Computed values

OH-terminated α-cristobalite SiO2(101) with 4.9 OH nm⁻² as single silanols, reaction O-SnCl3* + H2O → O-SnCl2(OH)* + HCl (co-reactant's ligand exchange; following O-H* + SnCl4 → O-SnCl3* + HCl; the grafted Sn is bonded to one O of the surface), 1.63 nm² surface cell | r²SCAN+rVV10 (remark: not checked against measurements) | reactant adsorption energy (negative if bound): -1.09 eV | ΔE_rxn (separated reactants → separated products): 0.38 eV | ΔE_rxn from separated reactants to products still adsorbed on the surface: -0.12 eV | energy of desorption of the volatile reaction product: 0.50 eV